O vacancy with added N near the amorphous ZrO2/amorphous Al2O3 interface, 0.1 Å into the amorphous Al2O3 from interface 1 by HISS (remark: one site in one model; the same calculation in HSE06 missed its lab check) => thermodynamic transition level ε(+2/0) relative to the valence band maximum of amorphous ZrO2 2.36 eV, thermodynamic transition level ε(0/-1) relative to the valence band maximum of amorphous ZrO2 3.02 eV
Re_2 cluster on 1L-WS2, lowest form found, unreacted with the surface by DFT (PBEsol) (remark: the same calculation in r2SCAN+rVV10 missed its lab check; the intact adatom is only metastable; rests on an intact structure that is metastable against reacting with the surface) => island binding energy per atom with respect to well-separated adatoms (> 0 if bound) 1.60 eV, reaction energy for cluster(N) → cluster(N−1) + isolated adatom, all adsorbed 3.20 eV
N3≡Ga• dangling bond near the SiO2/Al0.25Ga0.75N polar-face interfaces, 0.6 Å into the Al0.25Ga0.75N from interface 1, the metal face, (0001), of Al0.25Ga0.75N against SiO2, total charge 0, reaction: among the atoms of Ga• + HF, a step that breaks F-H and forms Al-F and O-H by RPBE (remark: one path at one site in one model; an end point may not be fully relaxed; the path dips below its end; not checked against measurements) => reaction energy (negative = exothermic) -0.88 eV
reaction HCHO* → HCO* + H* on Rh(111) precovered with 1.3 hfac per nm², 1.57 nm² cell, hfac: hexafluoroacetylacetonate by RPBE//rev-vdW-DF2 (remark: the clean surface's cell may differ in width) => change in transition-state energy from the clean surface, with both energies relative to the gas 0.01 eV
hydroxylated anatase TiO2(001), with 4.7 terminal OH per nm², N atom (bonded to 2 C and Hf, and to Ti of the surface; one of 2 alike) of intact adsorbed Hf(NMe2)4, coverage 0.78 per nm² by PBEsol ΔSCF on r2SCAN+rVV10 geometries (remark: its lab check passed, but had no case like this; the real surface's full reconstruction is left out; at best metastable, as a reacted form is lower) => N 1s BE (vs. E_vac of the adsorbate-free surface, one-point calibration to experiment) 403.45 eV
gaseous GeF4(PMe3), name: tetrafluoro(trimethylphosphine)germanium by G0W0@ωB97X-D3(BJ)//ωB97X-D3(BJ) => binding energy of occupied level 13, counted from the highest, with levels of like energy grouped 19.9 eV
Ag at the coincidence interface of Cu(111) with two sheets of 2H-MoS2, one solute atom per 1.04 nm², matched at 19:12 surface cells, rotated by 6.6°, MoS2 strained by -0.2% and -0.2% by r2SCAN+rVV10 (remark: not checked against measurements; an idealized interface, with no sites tried inside the MoS2) => ΔE_seg for the most stable segregation site, bulk Cu substitutional reference (negative = attractive) -0.24 eV
In2O3 in the amorphous state, In atom (bonded to 5 O; to 4 O without the defect; 2.64 Å from the defect) at interstitial H (charge +1; as a hydroxyl; nearest metals In at 2.6 Å, In at 2.7 Å, In at 3.1 Å, In at 3.3 Å and In at 3.4 Å) by r2SCAN meta-GGA (remark: such values missed their lab check, which had only other elements; a learned potential made the glass; includes a lasting rearrangement of the glass) => C_Q (e²qQ/h) of ¹¹⁵In -263 MHz, quadrupole asymmetry parameter η 0.57
MoOF4(ads) on Al-precovered Mo(110) with an Al areal density of 14.3 × 10^14 cm⁻², 1.12 nm² cell by rev-vdW-DF2 (remark: an adsorbed state may be short-lived; it may split as it lands) => d(Mo_ads–Al_surf), shortest 2.53 Å, d(F_ads–Al_surf), shortest 1.80 Å, d(O_ads–Al_surf), shortest 1.81 Å, length of the longest Mo-F bond within the adsorbed species 2.32 Å, Mo-O bond length of the adsorbed species 2.00 Å
Zn adatom on Cu(111) by transition-state theory on PBEsol with r2SCAN+rVV10's prefactor (remark: the same calculation in r2SCAN+rVV10 missed its lab check on barriers; only a scale, as the barrier is under 3 kT) => jump rate per path along the easiest diffusion direction at 25 °C 1.9e+11 s⁻¹, jump rate per path along the easiest diffusion direction at 100 °C 2.9e+11 s⁻¹, jump rate per path along the easiest diffusion direction at 250 °C 4.7e+11 s⁻¹, jump rate per path along the easiest diffusion direction at 400 °C 6.2e+11 s⁻¹
amorphous In-Ga-O with In:Ga = 2:1, In atom (bonded to 6 O; 3.48 Å from the defect) at an O vacancy (charge +2; the missing O was bonded to 2 In and 1 Ga; nearest metals In at 2.0 Å, In at 2.1 Å, Ga at 2.4 Å, In at 2.9 Å and Ga at 3.4 Å) by r2SCAN meta-GGA (remark: such values missed their lab check, which had only other elements; a learned potential made the glass; includes a lasting rearrangement of the glass) => C_Q (e²qQ/h) of ¹¹⁵In -164 MHz, quadrupole asymmetry parameter η 0.81
silicon (Fd-3m, cubic), substitutional W on the Si site at the 30° Shockley partial dislocation, Burgers vector 1/6⟨112⟩, line along ⟨110⟩, glide plane (111), core structure: glide set, with its core atoms paired along the line, one defect per 15.4 Å of line by r2SCAN meta-GGA => distance between tungsten and its closest atom in the bulk, charge 0 2.44 Å, Löwdin atomic charge on W in the bulk (q = 0) 0.45 e, Hirshfeld-projected atomic moment of tungsten in the bulk for defect charge 0 1.46 μ_B, bulk defect relaxation volume (q = 0) 6.2 Å^3